Relaxed structures from a DFT study of the gas-phase protolysis SiH2Cl2 + CH3CH2OH → SiH2ClOCH2CH3 + HCl

They can include metastable forms and fragments. Learned potentials proposed many of the starting structures.

A free molecule (2 C, 1 Cl, 7 H, 1 O and 1 Si atoms, singlet), relaxed in ωB97X-D3(BJ):
12
pbc="F F F"
C 0.396 -0.111 1.903
H 1.075 0.517 2.5
H 0.745 -1.153 1.957
H -0.61 -0.059 2.347
C 0.365 0.369 0.465
H 1.375 0.322 0.017
H 0.027 1.419 0.41
O -0.532 -0.449 -0.289
Si -0.636 -0.379 -1.912
H -1.653 -1.359 -2.331
H 0.683 -0.61 -2.545
Cl -1.236 1.493 -2.52
